DFT results

When the (010) surface of Ca5MnP4 (Cm) (4.0 Å film) is calculated with PBEsol+DMFT (remark: not the ground state), the calculated band-gap energy is 1.4 eV.
We ran DFT-PBEsol on an YNiGe2(100) slab (Cmcm) (8.1 Å film) and found that its calculated band-gap energy is 0.0 eV.